| formula | space group | method | result |
|---|---|---|---|
| TiCoZnAl | F-43m | r2SCAN | Al 3p electron count per atom (filled states) 3.0; normalized first moment of the occupied Al 3p projected density of states about E<sub>F</sub> -3.68 eV |
| HoRhGe | Pnma, #62 | r2SCAN | Ge 4p electron count per atom (filled states) 2.9; normalized first moment of the occupied Ge 4p projected density of states about E<sub>F</sub> -3.21 eV |
| Sc3NiRu2Ga3 | P-62m | r2SCAN | Ga 4s electron count per atom (filled states) 1.2; normalized first moment of the occupied Ga 4s projected density of states about E<sub>F</sub> -6.64 eV; Ga 4p electron count per atom (filled states) 2.3; normalized first moment of the occupied Ga 4p projected density of states about E<sub>F</sub> -2.92 eV |
| KCrSn<sub>2</sub>Cl<sub>8</sub> | P-1, #2 | r2SCAN+U+rVV10 | K 3p electron count per atom (filled states) 6.0; centroid of the occupied K 3p PDOS (E<sub>VBM</sub> = 0) -12.27 eV; Cr 3d electron count per atom (filled states) 4.5; centroid of the occupied Cr 3d PDOS (E<sub>VBM</sub> = 0) -2.61 eV; Sn 5s electron count per atom (filled states) 1.9; centroid of the occupied Sn 5s PDOS (E<sub>VBM</sub> = 0) -4.34 eV |